Computed values

trimethyl(pyrrolidino)silane adsorbed on amorphous SiO2 with 2.1 OSiMe3 and 2.1 OH per nm², molecularly adsorbed at 0.69 per nm²
functional: rev-vdW-DF2//r2SCAN+rVV10
remark: not checked against measurements; one small patch, and a learned potential made the glass; the surface is metastable, as it has a lower form
adsorption energy (negative if bound): -0.61 eV

rutile (TiO2), B_Ti center
functional: HSE06 hybrid DFT
remark: the host's gap is unsure; not checked against measurements
transition level above valence band (+3/+2): 0.95 eV
transition level below conduction band (+3/+2): 2.46 eV
transition level above valence band (+2/-1): 0.96 eV
transition level below conduction band (+2/-1): 2.45 eV

β-Si3N4, Hf_Si-Mg_Si pair, charge 0, C1 symmetry, local vibrational mode: the 3rd highest of 4, mostly of atoms other than the defect's Mg, in a phonon gap
functional: r2SCAN meta-GGA
remark: its lab check passed, but had no case like this
isotope shift of the harmonic wavenumber (²⁶Mg in place of ²⁴Mg at the defect's Mg): -2.2 cm-1
isotope shift of the harmonic wavenumber (¹⁵N in place of ¹⁴N at an N 1.92 Å from the defect's Mg): -17.4 cm-1

intermediate in the aqueous cleavage of the Si-Si bond of Si(SiH3)(OH)F-SiH3 (a cluster model of silicon) by water, 3 further explicit waters, in pure water, associative path; at this point: adduct
functional: ωB97M-V/SMD//B3LYP-D4
Si-Si Wiberg bond order (bond to the leaving group): 0.91
intrinsic atomic orbital charge on the central Si: 1.14 e
intrinsic atomic orbital charge on the leaving Si: 0.30 e

decomposition of adsorbed CH2NH to adsorbed CH2 and adsorbed NH on Al/Co-terminated CoAl(110)
functional: r2SCAN+rVV10//rev-vdW-DF2
remark: not checked against measurements; the slab's lower magnetic state isn't used
reaction energy (each species adsorbed separately): -0.15 eV

Al (space group Fm-3m), Fe_Al center
functional: RPBE
remark: it's magnetic in only some functionals
local magnetic moment of the Fe defect atom along the cell's: 1.73 μB

an isolated pair of neutral Fe and Rh atoms, lowest electronic state found, head-on collision, by centre-of-mass energy
functional: scalar-relativistic ωB97M-V
remark: not checked against measurements
distance of closest approach (at 1 eV): 1.707 Å
distance of closest approach (at 3 eV): 1.620 Å
distance of closest approach (at 10 eV): 1.450 Å
distance of closest approach (at 30 eV): 1.244 Å
distance of closest approach (at 100 eV): 1.014 Å
distance of closest approach (at 300 eV): 0.804 Å

Ni(tmeda)Cl2 + Si2H6 → NiH(tmeda)Cl + SiH3SiH2Cl ligand-transfer reaction in the gas phase, tmeda: tetramethylethylenediamine
functional: r2SCAN-D4//ωB97X-D3(BJ)
remark: not checked against measurements; a ground state's spin is unsure
reaction enthalpy at 298 K: 81.7 kJ/mol

*HCOOH → *CHOH + *O over Ir(211)
functional: RPBE//rev-vdW-DF2
remark: not checked against measurements
reaction energy (each species adsorbed separately): -0.49 eV

bare Rh(111), F atom (bonded to S, and to Rh of the surface; one of 2 alike) of intact adsorbed SF4, coverage 1.01 per nm²
functional: r2SCAN+rVV10
bond length F-S: 1.79 Å
bond length F-Rh (to the surface): 2.23 Å
height above the adsorbate-free surface's top heavy atom: 2.2 Å

Mo (space group Im-3m), free-standing 0.45 nm thick (110) film, 2 monolayers
functional: RPBE on rescaled r2SCAN geometries
remark: not checked against measurements
excess energy over the bulk crystal (0 K): 1.117 eV/atom
excess energy per nominal surface area (0 K): 2.51 J/m²

AlMe2(OiPr) adsorbed on hydroxylated monoclinic ZrO2(-111), with 4.5 bridging OH per nm², molecularly adsorbed at 0.75 per nm²
functional: RPBE-D3//r2SCAN+rVV10
remark: not checked against measurements; counts from the monomer, though the vapour can be largely dimers; a bond of the surface opens
adsorption energy (negative if bound): -2.68 eV

the gas-phase dissociative ionization e⁻ + Mo(C2H4)(CO) → Mo(CO) + C2H4⁺ + 2 e⁻
functional: CCSD(T)//ωB97X-D3(BJ)
remark: not checked against measurements; a ground state's spin is unsure
thermochemical threshold energy at 0 K: 12.00 eV

the reaction NH2* + O* → NH* + OH* on Al/Ni-terminated NiAl(110)
functional: rev-vdW-DF2
remark: not checked against measurements
reaction energy (each species adsorbed separately): 0.20 eV

OH-terminated amorphous InGaZnO4 (6.9 OH nm⁻²), Cl atom (in ClMoO2; bonded to Mo) of reacted MoO2Cl2 (split into ClMoO2 (on O) and Cl (on Ga)), θ = 0.86 nm⁻²
functional: PBEsol ΔSCF on r2SCAN+rVV10 geometries
remark: not checked against measurements; one small patch, and a learned potential made the glass; the surface is metastable, as it has a lower form; other products may be lower
core-level Cl 2p3/2 binding-energy shift (relative to Cl bonded to Mo in gaseous MoO2Cl2): -2.14 eV

perovskite-phase CaTiO3 with La occupying 2 of the Ca sites and Sc occupying 2 of the Ti sites in 8 formula units, single SQS, zero stress, space group P1, pseudocubic axes with a ≤ b ≤ c
functional: DFT (PBEsol)
remark: the same calculation in PBEsol on the r2SCAN+rVV10 structure missed its lab check
optical permittivity along a: 5.72
optical permittivity along b: 5.67
optical permittivity along c: 5.61